Calculated properties

Q: What does r2SCAN+rVV10 give for a (0001)-oriented surface of skippenite (Bi₂TeSe₂)?
A: The semilocal electron affinity is 4.61 eV and the semilocal ionisation energy is 5.46 eV.